Computed values

hydroxylated (001) surface of anatase TiO2 with 4.7 terminal OH groups per nm², Ti atom (in I3Ti; bonded to 3 I, and to 2 O of the surface) of the adsorbed product of the step O-H* + TiI4 → O-TiI3* + HI, adsorption density 0.78 nm⁻²; PBEsol ΔSCF on r2SCAN+rVV10 geometries (remark: its lab check passed, but had no case like this; the real surface's full reconstruction is left out; the product may have lower forms; less sure for a transition metal in a compound); Ti 2p3/2 core-level shift with respect to the substrate line: -1.04 eV